* diamond cubic Si, interstitial yttrium atom, charge +2, spin 1/2, about C3v symmetry, nucleus: Si with 4 Si at 2.34 to 2.36 Å, 4.58 Å from the atom with the most spin, mean of 3 alike: PBEsol on HSE06 geometries spin density integrated over the atom's Voronoi cell 0.006 electrons
* 4H-CSi, complex formed by phosphorus incorporated on the silicon sublattice and a vacant silicon site, 4H polytype, charge -1, spin 1, on the hexagonal site of Si and the quasi-cubic site of Si, about Cs symmetry, nucleus: P with 4 C at 1.69 to 1.86 Å, part of the defect, 3.73 Å from the atom with the most spin: hybrid DFT (HSE06) spin density integrated over the atom's Voronoi cell -0.001 electrons